DFT results

With PBEsol on HSE06 geometries, we obtain for the Ti_Hf–Zr_Hf center in o-HfO2 (Pca2_1) (charge +1, spin 1/2, about C1 symmetry, nucleus: Hf with 7 O at 2.03 to 2.26 Å, 2.26 Å from the atom with the most spin) (remark: hardly checked against measurements for such a metal; a lower, rearranged state exists; the electron may be partly the host's own; the isotropic part lacks core polarization) an A_iso(¹⁷⁷Hf) of -7.34 MHz and an axial part (A∥ − A_iso)/2 of the ¹⁷⁷Hf hyperfine tensor of 0.44 MHz.

Calculations on the point defect Cr_Hf in ordered Hf0.5Zr0.5O2 (Pc) (polar orthorhombic phase, Hf and Zr in alternate (001) planes, charge 0, spin 1, about C1 symmetry, nucleus: Hf with 7 O at 2.03 to 2.40 Å, 3.48 Å from the atom with the most spin) with r²SCAN on HSE06 geometries (remark: hardly checked against measurements for such a metal; the isotropic part lacks core polarization) yield an A_iso(¹⁷⁷Hf) of 1.53 MHz and an axial part (A∥ − A_iso)/2 of the ¹⁷⁷Hf hyperfine tensor of 0.14 MHz.